First-principles data

A Zn atom (bonded to 4 O; 3.95 Å from the defect) at interstitial H (charge -1; as H on metal; nearest metals In at 1.7 Å, Ga at 1.8 Å, Ga at 2.5 Å, Zn at 3.1 Å and Ga at 3.4 Å) in amorphous multicomponent oxide with In, Ga and Zn cations in a mole ratio of 1:2:1 was studied in LAK on r2SCAN geometries (remark: such values missed their lab check; a learned potential made the glass; usually not the lowest form at this charge; includes a lasting rearrangement of the glass), where its ⁶⁷Zn quadrupole coupling C_Q (eQV_zz/h) equals -23.1 MHz.
Within DFT (r2SCAN), a Zn atom (neighbours O at 1.96, 2.00 and 2.02 Å; H at 1.65 Å; nearest metal Zn at 2.93 Å; 1.65 Å from the defect) at interstitial H (charge -1; as H on metal; nearest metals Zn at 1.7 Å, Zn at 1.7 Å, Zn at 3.2 Å, Ga at 3.3 Å and Ga at 3.3 Å) in amorphous gallium zinc oxide with an atomic Ga:Zn ratio of 1:1 (remark: such values missed their lab check; a learned potential made the glass; usually not the lowest form at this charge) is found to have a ⁶⁷Zn quadrupole coupling C_Q (eQV_zz/h) of 15.3 MHz and a quadrupolar asymmetry parameter ηQ of 0.49.
A Zn atom (bonded to 4 O; 2.70 Å from the defect) at interstitial H (charge +1; as a hydroxyl; nearest metals Ga at 2.5 Å, In at 2.7 Å, Zn at 2.7 Å, Zn at 2.7 Å and Zn at 2.9 Å) in amorphous multicomponent oxide with In, Ga and Zn cations in a mole ratio of 1:1:2 was studied in DFT (r2SCAN) (remark: such values missed their lab check; a learned potential made the glass), where its ⁶⁷Zn quadrupole coupling C_Q (eQV_zz/h) equals 28.9 MHz and its quadrupolar asymmetry parameter ηQ equals 0.53.
Within HSE06 on r2SCAN geometries, a Zn atom (bonded to 3 O; to 4 O without the defect; 1.82 Å from the defect) at an O vacancy (charge 0; the missing O was bonded to 4 Zn; nearest metals Zn at 1.6 Å, Zn at 1.7 Å, Zn at 1.8 Å, Zn at 1.8 Å and Ga at 3.5 Å) in amorphous multicomponent oxide with In, Ga and Zn cations in a mole ratio of 1:1:4 (remark: such values missed their lab check; a learned potential made the glass) is found to have a ⁶⁷Zn quadrupole coupling C_Q (eQV_zz/h) of 15.1 MHz.